Calculated properties

Formula; Symmetry; Functional; Hill-averaged shear modulus G_H [GPa]; Polycrystalline Young's modulus (Hill) [GPa]; C11 [GPa]; C12 [GPa]; C13 [GPa]; C33 [GPa]
trigonal SnGe4Pb; P3m1; PET-OMAD-S (machine-learned potential); 22.21; 57.76; 80.31; 33.22; 28.99; 90.65